Within r2SCAN, intrinsic part, bands filled at 300 K, HfTaWGe [Cmcm, orthorhombic] is found to have a spin Hall conductivity (r2SCAN) of -685 ħ/e S/cm and a σ$_{SH}$ (r2SCAN, spin ∥ spin current) of 87 ħ/e S/cm. Within Boltzmann transport with scattering in proportion to the density of states (r2SCAN's bands fitted to HSE06's, with spin-orbit coupling), yttrium monoantimonide [P$\bar{6}$m2, hexagonal] is found to have a thermopower of the undoped material at 600 K with DOS-proportional scattering of 70 uV/K, an n-type Seebeck coefficient S (n = 10²⁰ cm⁻³, T = 600 K, scattering rate ∝ DOS) of 58 uV/K and a Seebeck coefficient α at 600 K for 10²⁰ cm⁻³ hole doping with relaxation time τ ∝ 1/DOS of 36 uV/K.